{"compound": "surface-bound AlHI on aluminum-terminated Al3Ti(110)", "method": "rev-vdW-DF2", "minimum bond length from adsorbed-species aluminum to surface titanium [Å]": 2.60, "minimum Al(ads)-Al(surf) bond distance [Å]": 2.64, "minimum bond length from adsorbed-species hydrogen to surface aluminum [Å]": 1.78, "d_Al–H of the adsorbed species [Å]": 1.79, "d_Al–I of the adsorbed species [Å]": 2.54}